Simulation summary

formula; case; functional; remark; log10 of the equilibrium fractional coverage by the intact molecule, ignoring reactions (250 °C)
a-SiO2 (4.1 OH/nm²); "RuO4 adsorbed on a full inhibitor layer of CF3COOH (bound by CF3COOH + OH* → C2O2F3* + H2O; 3.4 per nm²), A = 1.45 nm², P = 10 Pa"; transition-state theory on rev-vdW-DF2//r2SCAN+rVV10; "not checked against measurements; one patch of a glass that a learned potential made; the slab has a lower form; with estimated vibrations"; -9.2
amorphous Si3N4 with 4.3 NH2 and 4.3 NH per nm²; "Hf(NO3)4 adsorbed on a full inhibitor layer of acetic acid (bound by AcOH + NH2* → C2H3O2* + NH3; 4.3 per nm²), 1.16 nm² cell, gas at 10 Pa"; transition-state theory on r2SCAN+rVV10; "not checked against measurements; one patch of a glass that a learned potential made; the slab has a lower form; with estimated vibrations"; -4.3
bare Ru(0001) surface; dicarbonyl(cyclopentadienyl)(ethyl)ruthenium adsorbed, A = 1.01 nm², P = 10 Pa; transition-state theory on optB88-vdW//r2SCAN+rVV10; not checked against measurements; 0.0
TiN(111) covered by a complete O layer continuing the N sublattice, with H on one third of the O atoms; MoOCl4 adsorbed, A = 0.93 nm², P = 10 Pa; transition-state theory on r2SCAN+rVV10; "not checked against measurements; includes a rearrangement of the surface"; 0.0
bare W(110) surface; "bis(cyclopentadienyl)dimethylhafnium adsorbed on a full inhibitor layer of trimethoxy(propyl)silane (bound by Si(nPr)(OMe)3 → SiC5H13O2* + CH2O* + ½ H2; 2.0 per nm²), less one molecule per cell,, A = 1.48 nm², P = 10 Pa"; transition-state theory on optB88-vdW//r2SCAN+rVV10; "not checked against measurements; the reference layer relaxed to a lower form; with estimated vibrations"; -0.2